Calculated properties

Task: estimate the DFT-PBEsol result for neutral Zr on the Mo site (Zr(Mo)) in C15 Mo2Zr (Fd-3m, no. 227) (24-atom cell, Zr-rich growth conditions) (remark: doubtful).
Answer: formation enthalpy 0.5 eV

Task: estimate the DFT (LDA) result for Ag5LaZn7(100) surface (C2, no. 5) (slab thickness = 13.7 Å) (remark: doubtful: it includes the strain energy of another functional's geometry).
Answer: surface energy per unit area 1.3 J m⁻²

Task: estimate the DFT-PBEsol result for MgNi4P2(10-11) surface (R-3m, no. 166) (slab thickness = 9.7 Å).
Answer: density of states within about 0.2 eV of the Fermi energy 0.594 states/eV per atom

Task: estimate the DFT-r2SCAN result for neutral Mo on the Hf site (Mo(Hf)) in CoHfMoTi (F-43m, no. 216) (simulation box of 32 atoms) (remark: doubtful).
Answer: density of states within about 0.4 eV of the Fermi energy 0.691 states/eV per atom

Task: estimate the DFT-r2SCAN result for Br6KRb5 (Cm, no. 8).
Answer: compression modulus 14 GPa

Q: What does DFT-PBEsol give for Si incorporated on the Li sublattice (Si(Li)) in cation-ordered rock salt Li3NbO4 (site fraction 1/12)?
A: The computed maximum bandgap in the neighbourhood of the Fermi energy is 2.593 eV and the computed HOMO-LUMO energy gap ΔEHL is 0.000 eV.

Q: What does PBEsol+DMFT give for FeMnTi2 (Fm-3m, no. 225)?
A: The largest local d moment surviving at long times in the paramagnet is 0.391 μB and the instantaneous d-shell moment (maximum over sites) is 1.908 μB.

Q: What does EAM (force field) give for Co2Fe8Ni5Pt (Fmm2, no. 42) (dopants close together) (remark: doubtful: it relaxed to a cell whose proportions differ from the given one's by over 8%)?
A: The pair binding energy (negative = bound) is 0.009 eV.